First-principles data

DFT-r2SCAN gives Hf4NiP (#124) (r2SCAN lattice parameters and atomic positions) a Sharvin conductance per unit area through the (001) plane of 0.505 ×10¹⁵ S/m², a Sharvin conductance per unit area through the (100) plane of 0.353 ×10¹⁵ S/m², a Sharvin conductance per unit area through the (110) plane of 0.360 ×10¹⁵ S/m², a Sharvin conductance per unit area through the (101) plane of 0.463 ×10¹⁵ S/m² and a Sharvin conductance per unit area through the (111) plane of 0.441 ×10¹⁵ S/m².